{"formula": "La/AlP(2 ML)/GaAs(110)", "xc": "PBE", "electron barrier [eV]": 0.879, "work of separation [J/m²]": 1.94, "pinning slope S": 0.17}
{"formula": "B-type CoSi2 contact to 3 × 10²⁰ cm⁻³ doped Si with 1/3 monolayer of Sb in atomic plane 2", "xc": "LDA", "electron barrier [eV]": 0.0336, "work of separation [J/m²]": 3.01, "Fermi level's depth in the slab's own bands [eV]": 0.00, "log10 of the n-type contact resistivity [Ω cm²]": -9.38}
{"formula": "La–Si(110) contact with 3 ML of BeSe inserted at the interface", "xc": "PBE", "electron barrier [eV]": 0.463, "work of separation [J/m²]": 1.30, "pinning slope S": 0.33}
{"formula": "Y3Si5/Si (La first, Ga fraction 1/3 in plane 1, doping 2.5 × 10²⁰ cm⁻³)", "xc": "PBEsol interface lineup with HSE06 bulk band edges including spin-orbit coupling", "electron barrier [eV]": 0.478}